{"formula": "reaction MoHCp(CO)3(g) + 1/4 CH3CH(CH3)OH(g) → Mo(s) + 1/4 CH3C(CH3)O(g) + 13/8 CH2CHCCH(g) + 3/2 CO2(g)", "xc": "ωB97M-V with measured sublimation enthalpies", "remark": "this method missed its lab check", "reaction enthalpy ΔH at T = 298 K [eV]": 2.11}